First-principles data

DD-r2SCAN + one-dimensional multiphonon theory with HSE06 coupling predicts that an indium vacancy in IGZO [#10] (with its cations ordered, on the In site with 6 O neighbours at a mean 2.19 Å, net spin 1 μB at charge -2 and 0 μB at charge -3) (remark: from an extrapolated curve; near or past the s-wave limit, so it only shows fast capture; such values missed their lab check badly, and real capture can be far faster) has a hole capture cross section by direct multiphonon emission at room temperature for the defect in charge state -3 of 6.1e-16 cm².

rev-vdW-DF2//r2SCAN+rVV10 predicts that Hf(OiPr)4 adsorbed on dried amorphous SiO2, with strained, exposed Si and 1.4 free OH per nm² (coverage 0.34 per nm², intact) (remark: the same calculation in r2SCAN+rVV10 missed its lab check; one small patch, and a learned potential made the glass; counts from the monomer, though the vapour can be largely dimers; the surface is metastable, as it has a lower form; at best metastable, as a reacted form is lower in r2SCAN+rVV10) has an adsorption energy E_ads (negative = exothermic) of -3.10 eV.